AlRe₂V [Fm3̄m] by r2SCAN => K_0 274 GPa
In₂SrAs₂ [P6₃/mmc] by r2SCAN+rVV10 => K_0 53 GPa
Ga₂Au₂Sb [P6₃/mmc] by r2SCAN => K_0 88 GPa
ordered Hg₀.₅Cd₀.₅Al₂O₄ [F4̄3m] by r2SCAN => K_0 193 GPa
HfLiAs₂ [R3̄m], NM calculation by r2SCAN => K_0 51 GPa
La2Os2Zn [Immm] by r2SCAN => K_0 104 GPa
NiLaGe [Pnma] by r2SCAN => K_0 77 GPa
Al₂TlPd₅ [P4/mmm] by r2SCAN => K_0 148 GPa